* Br2 Cl4 Cs2 Si1 (space group I4/mmm, No. 139): HSE06 D_calc 3.308 g/cm³, average nearest-neighbor distance 2.606 Å, lattice constant a 7.553 Å, c lattice constant 10.48 Å, average of the 6 shortest interatomic distances from the Si site 2.284 Å
* BaPdCuAl (space group R3m): PET-OMat-S (machine-learned potential) lowest zone-centre optic mode frequency (negative when imaginary) 52.98 cm^-1
* BiTaO4 (bismuth tantalate) (space group I4_1/a, No. 88): r2SCAN static dielectric constant 37.9; vs measured: BiTaO4 (phase not stated): static permittivity = 43.5 (ceramic, microwave frequency)
* As1 La2 P4 Sc3 (space group Imm2, No. 44), ε_biax = +0.8% in the (010) plane: MN15-L density of electronic states g(E) within roughly 0.2 eV on either side of the Fermi level 0.075 states/eV per atom